Simulation summary

We ran r²SCAN+U on K2CrReO6 (R3) and found that its density is 4.79 g/cm³.